DFT results

PtIr<sub>2</sub>Cu<sub>3</sub> [P-6m2, no. 187]
functional: PBEsol
E<sub>f</sub>: 0.06 eV atom⁻¹

KAg<sub>4</sub>NBr<sub>2</sub> [R-3m, no. 166]
functional: r2SCAN
E<sub>f</sub>: -0.13 eV atom⁻¹

Y<sub>2</sub>TaVO<sub>8</sub> [I-4m2, no. 119]
functional: PBEsol
E<sub>f</sub>: -3.17 eV atom⁻¹

HfTiSi [P4/nmm]
functional: HSE06
E<sub>f</sub>: -0.79 eV atom⁻¹

LiAgIn<sub>2</sub>SeS<sub>3</sub> [P1, no. 1]
functional: r2SCAN
E<sub>f</sub>: -0.85 eV atom⁻¹

Ga<sub>4</sub>AlAs<sub>2</sub>Sb<sub>3</sub> [Cm, no. 8]
functional: GAM
E<sub>f</sub>: -0.10 eV atom⁻¹

Na<sub>2</sub>ZnO<sub>2</sub> [I4/mmm, no. 139]
functional: r2SCAN
E<sub>f</sub>: -1.50 eV atom⁻¹
lab value: Na2ZnO2 (phase not stated): formation enthalpy -188 kcal/mol (298 K)

TaO<sub>2</sub>H [R3m, no. 160]
functional: rVV10
E<sub>f</sub>: -1.76 eV atom⁻¹